First-principles data

r2SCAN+rVV10 gives (2,4-dimethylpentadienyl)(ethylcyclopentadienyl)ruthenium adsorbed on a full inhibitor layer of butanal (bound by butanal → C4H7O* + ½ H2; 3.8 per nm²), less one molecule per cell, on clean (0001) facet of Ru (surface cell area 1.57 nm²) a smallest separation between an C atom of the molecule and an H atom of an inhibitor of 2.55 Å, an elevation of the precursor's Ru above the highest non-hydrogen atom of the undisturbed layer of 1.5 Å and a net Bader charge on the adsorbed molecule of 0.03 e.
r2SCAN + a Boltzmann size-effect model gives the scandium copper silicide ScCu2Si2 in No. 139 (monocrystalline with (110) top facet, current flow along [1-10], zero surface specularity) (remark: not checked against measurements; its bulk resistivity comes from a calculation that missed its lab check) a ρ(295 K) of a square wire, w = h = 5 nm of 35.7 micro-ohm cm, a ρ(295 K) of a square wire, w = h = 10 nm of 22.6 micro-ohm cm and a ρ(295 K) of a square wire, w = h = 20 nm of 15.8 micro-ohm cm.
GGA-PBEsol predicts that wurtzite AlN with Ca on 16.7% of the cation sites and Si on 16.7% of the cation sites ((0001) film at -2% biaxial strain, one quasi-random Al32Ca8Si8N48 cell, single domain) (remark: the same calculation in r2SCAN+rVV10 missed its lab check; functionals disagree widely) has a d33,f along the film normal of 2.60 pm/V.
ωB97M-V//ωB97X-D3(BJ) predicts that the gas-phase dissociation Mo(NtBu)2Cl → Mo(NtBu)2 + Cl (remark: not checked against measurements; a ground state's spin is unsure) has a D_0 of 4.76 eV.
HSE predicts that an adatom of Co on free-standing monolayer 2H-MoSe2 (remark: not checked against measurements) has a binding energy of the free neutral atom to the sheet (positive if bound) of 0.92 eV.
r²SCAN predicts that Tc on Mg's site in MgO in Fm-3m (in its lowest form at each charge) (remark: not checked against measurements) has a relaxation volume in charge state 0 of 3.2 Å3.
RPBE//r2SCAN+rVV10 gives the reaction Hf(C2H5)* + 3 Cl* → Hf vacancy + HfCl3(C2H5)(g) at a top Hf atom (originally bonded to 4 O and 3 Cl) on Cl-terminated (-111) surface of monoclinic HfO2 with 9.2 Cl atoms per nm² (1.31 nm² supercell) (remark: not checked against measurements; includes the strain of a crowded layer; may include a rearrangement of the surface) an etch product desorption energy of -0.62 eV.
HSE predicts that an Al atom (bonded to 3 O at 1.72 to 1.74 Å and 1 N at 2.00 Å; bonded to the added N; 3.8 Å into the amorphous Al2O3 from the interface) at an O vacancy with added N (charge +3; spin moment 2 μB; 2.2 Å into the amorphous Al2O3 from the interface) in a stack of Al2O3 on InGaZnO4 (both amorphous) (remark: one small model of the interface; includes a wider rearrangement of the stack; atoms move off their sites) has an Al IAO charge (ground state) of 1.33 e.
harmonic transition-state theory on rev-vdW-DF2 predicts that the fragmentation of adsorbed CHCHCHCCH into CHCHCH and CHC adspecies on Si-terminated TaSi2(10-12) (remark: this method missed its lab check on barriers) has a lg(k_fwd/s⁻¹) at 200 °C of 0.2, a lg(k_fwd/s⁻¹) at 300 °C of 2.5, a lg(k_fwd/s⁻¹) at 400 °C of 4.1 and a lg(k_rev/s⁻¹) at 300 °C, site-normalised, unit coverages of -4.1.
HSE gives a manganese substitutional on hafnium (Mn_Hf) in hafnon (HfSiO4) (global-minimum configuration found for each charge state) (remark: the supercell may bias an open shell's anisotropy; not checked against measurements) a formation energy change ΔE_form of the defect in charge state 0 for a -1.5% hydrostatic change in cell volume of -143 meV, a formation energy change ΔE_form of the defect in charge state 0 for a +1.5% hydrostatic change in cell volume of 120 meV, a formation enthalpy change of the defect in charge state 0 with -2% equibiaxial strain in the (001) plane of -546 meV, a formation enthalpy change of the defect in charge state 0 with +2% equibiaxial strain in the (001) plane of 381 meV, an E_form(ε = -1%) − E_form(ε = 0), uniaxial σ ∥ [100], q = 0, lowest-energy orientation of -126 meV and an E_form(ε = +1%) − E_form(ε = 0), uniaxial σ ∥ [100], q = 0, lowest-energy orientation of 105 meV.
harmonic transition-state theory on r2SCAN+rVV10//rev-vdW-DF2 predicts that the reaction MoHCp2* → MoH(Cp)* + (Cp)* on Si-terminated tetragonal MoSi2(112) (remark: the same calculation in rev-vdW-DF2 missed its lab check on barriers; the surface itself rearranges) has a lg(k_rev/s⁻¹) at 300 °C, site-normalised, unit coverages of -8.7.
r2SCAN + transition-state theory with an assumed prefactor gives the Cu adatom on Al-terminated D513 Cu2Al3(0001) (unreconstructed) (remark: this method missed its lab check on pure metals' adatoms; no saddle was resolved above the path's highest minimum; the saddle point is unconfirmed; another, rearranged cut of this plane is lower; this ideal face wouldn't be stable in equilibrium) a common logarithm of the diffusion coefficient of the individual defect in cm²/s at 300 °C of -13.0.
r2SCAN with spin–orbit coupling gives NbRhSi in Pnma (r2SCAN structure, axes b < a < c) a ballistic-limit conductance per cross-sectional area, current crossing the (111) plane of 0.153 ×10¹⁵ S/m².
rev-vdW-DF2 predicts that the band of the Si-O stretch of OH bonded to Si (mixed with the bend of OH bonded to Si; motion of the slab's own bonds; one mode per cell) at the reacting site before the step Hf-O-H* + SiH3(NiPr2) → Hf-O-SiH3* + HNiPr2 (earlier: HfCl4 binds at O-H and loses Cl as HCl, then H2O replaces the grafted group's Cl with OH, releasing HCl (three times)) on α-cristobalite SiO2(101) with 4.9 single silanols per nm² (1.6 nm² cell) (remark: such values missed their lab check in r2SCAN+rVV10) has a vibrational frequency in the harmonic approximation of 911 cm-1.
LAK on r2SCAN geometries predicts that an H atom (neighbours In at 2.44 Å (which has 5 O); nearest O at 2.69 and 2.73 Å; H at 0.760 Å) at an O vacancy holding two H (charge +1; as H2; the missing O was bonded to 1 In and 2 Ga; nearest metals Ga at 1.8 Å, In at 2.1 Å, Ga at 3.0 Å, Ga at 3.0 Å and Ga at 3.2 Å) in In-Ga-O in the amorphous phase (In:Ga at. ratio 1:1) (remark: not checked against measurements; a learned potential made the glass; it may ionize in a larger cell; this form is never the stable one in HSE06) has an A_iso(¹H) of -7.1 MHz, a principal ¹H hyperfine coupling constant of least magnitude of 7.3 MHz, a principal value of A(¹H) with the second-largest magnitude of -13.6 MHz and an A_max(¹H) (hyperfine principal value of largest magnitude) of -15.0 MHz.
HSE06 on r2SCAN geometries gives an In atom (neighbours O at 2.11, 2.12, 2.14, 2.19, 2.24 and 2.36 Å; nearest metal Ga at 3.00 Å; 5.23 Å from the defect) at an O vacancy (charge +1; the missing O was bonded to 1 In and 2 Zn; nearest metals Zn at 1.7 Å, In at 2.2 Å, Zn at 2.3 Å, Zn at 3.7 Å and In at 4.0 Å) in low-density a-InGaZnO4 (ρ = 5.24 g/cm³) (remark: a learned potential made the glass; this form is never the stable one in HSE06) a s contribution to the local spin moment in the PAW sphere of 0.004 electrons, a spin-up minus spin-down p occupancy of the atom's PAW sphere of 0.003 electrons and a d spin density integrated over the atom's PAW sphere of 0.002 electrons.
optB88-vdW//rev-vdW-DF2 predicts that MoCl5 adsorbed on Mo(110) precovered with 8.0 Cl per nm² (1.12 nm² cell) (remark: the same calculation in rev-vdW-DF2 missed its lab check on clean surfaces; the layer rearranges into a higher form than its reference, and a lower one may exist; an adsorbed state may be short-lived) has an adsorption energy (negative values indicate binding) of -1.20 eV.
LAK on r2SCAN geometries gives an O atom (bonded to 2 In, 1 Ga and 1 Zn; 2.66 Å from the defect) at an O vacancy (charge 0; the missing O was bonded to 1 In and 2 Ga; nearest metals Ga at 1.6 Å, Ga at 1.6 Å, In at 2.1 Å, Zn at 3.2 Å and In at 3.2 Å) in a-In–Ga–Zn–O with cation ratio In:Ga:Zn = 2:1:1 (remark: such values missed their lab check; a learned potential made the glass) a C_Q(¹⁷O) of -1.91 MHz.
ωB97X-D3(BJ) predicts that the protolytic elimination of H2 from SiH2Cl2 + CH3CH(CH3)OH to form SiHCl2OCH(CH3)2 in the gas phase has a ΔS of reaction at 1 bar and 298 K of -52.1 J/(mol K) and a ΣZPE(products) − ΣZPE(reactants) of -17.7 kJ mol⁻¹.
HSE06-D3(BJ)//r2SCAN+rVV10 gives the reaction Si-H* + TiCl4 → Si-TiCl3* + HCl (ligand exchange on a hydrogen-ended surface) on Si0.5Ge0.5(100)-(2×1) slab whose dimer atoms each carry one H (1.22 nm² supercell) (remark: not checked against measurements; one random arrangement of the alloy) an activation barrier from the adsorbed state of 1.44 eV, an apparent activation energy (TS relative to the separated reactants) of 0.84 eV, a reverse activation barrier measured from the adsorbed final state of 0.31 eV and a max(Ej − Ei) over all states i and later states j of the reaction path, including the desorbed state of 1.44 eV.
r2SCAN with spin–orbit coupling + Boltzmann transport with a constant mean free path predicts that the hafnium sulfide Hf2S in No. 194 (after r2SCAN structural relaxation) (remark: the same calculation in r2SCAN missed its lab check) has a weak-field ordinary Hall coefficient at 295 K with the magnetic field along the a axis of -15.1 ×10⁻¹⁰ m³/C, a RH (ordinary, B → 0, B ∥ c, T = 295 K, negative if electron-like) of 0.782 ×10⁻¹⁰ m³/C and an orientation-averaged normal Hall coefficient at 295 K (low field, negative for n-type conduction) of -9.84 ×10⁻¹⁰ m³/C.
ωB97M-V without VV10//ωB97X-D3(BJ) predicts that gaseous AlH2(vinyl) (name: dihydrido(vinyl)aluminium) (remark: not checked against measurements) has an electronic contribution to the mean static polarizability of 8.18 Å3.
one-shot HSE06 on r2SCAN+rVV10 orbitals and geometries predicts that the 4-cation-layer free-standing (111) slab of cubic P-43m ZrO2 (no adsorbates, symmetry imposed) (remark: this method missed its lab check; keeps its phase only while its symmetry is held; the k-mesh can miss a band edge) has a bulk-referenced IP of the surface with the higher vacuum energy of 8.36 eV and an ionisation energy I from bulk Ev at the face with lower E_vac of 8.30 eV.
RPBE-D3//r2SCAN+rVV10 gives SiH4 on unpassivated GaN(10-10) (molecularly adsorbed at 1.01 per nm²) (remark: not checked against measurements; at best metastable, as a reacted form is lower in r2SCAN+rVV10) an E_ads (negative for stable adsorption) of -0.42 eV.